Crystal; Space group; Functional; V/N [Å³/atom]
Cd3MgTe3Se; R3m; r2SCAN meta-GGA; 33.1